Computed values

Formula; Case; Theory; Remark; Electronic energy of the singlet state with respect to the triplet state [eV]
gaseous HfEt⁻; triplet, anion of: ethylhafnium; ωB97M-V//ωB97X-D3(BJ); "the singlet is spin-contaminated, so the true gap is probably about twice this; more diffuse functions might bind the anion more; the ion is at best metastable"; 0.15
gaseous W(OH)3⁻; triplet, anion of: trihydroxotungsten; PBE0-D3(BJ)//ωB97X-D3(BJ); the singlet is spin-contaminated, so the true gap is probably about twice this; 0.43
gaseous Ti(OMe)2; name: dimethoxotitanium; ωB97M-V//ωB97X-D3(BJ); the singlet is spin-contaminated, so the true gap is probably about twice this; 0.29
gaseous Ru(O)H2; name: dihydridooxoruthenium; ωB97M-V//ωB97X-D3(BJ); the singlet is spin-contaminated, so the true gap is probably about twice this; 0.25
gaseous HfBr⁻; triplet, anion of: hafnium monobromide; r²SCAN-D4//ωB97X-D3(BJ); the singlet is spin-contaminated, so the true gap is probably about twice this; 0.28
gaseous VCl2⁺; triplet, cation of: vanadium dichloride; PBE0-D3(BJ)//ωB97X-D3(BJ); the singlet is spin-contaminated, so the true gap is probably about twice this; 0.37
gaseous MoMeF3; name: trifluoro(methyl)molybdenum; r²SCAN-D4//ωB97X-D3(BJ); the singlet is spin-contaminated, so the true gap is probably about twice this; 0.45
gaseous OsH⁻; triplet, anion of: osmium monohydride; ωB97M-V//ωB97X-D3(BJ); "the singlet is spin-contaminated, so the true gap is probably about twice this; a ground state's spin is unsure"; 0.44
gaseous TaMe2⁺; triplet, cation of: dimethyltantalum; PBE0-D3(BJ)//ωB97X-D3(BJ); the singlet is spin-contaminated, so the true gap is probably about twice this; 0.17
gaseous MoMe3⁺; triplet, cation of: trimethylmolybdenum; PBE0-D3(BJ)//ωB97X-D3(BJ); the singlet is spin-contaminated, so the true gap is probably about twice this; 0.26
gaseous Ti(OtBu)⁺; triplet, rearranged, cation of: (tert-butoxo)titanium; r²SCAN-D4//ωB97X-D3(BJ); the singlet is spin-contaminated, so the true gap is probably about twice this; 0.39
gaseous TaF; name: tantalum monofluoride; PBE0-D3(BJ)//ωB97X-D3(BJ); the singlet is spin-contaminated, so the true gap is probably about twice this; 0.29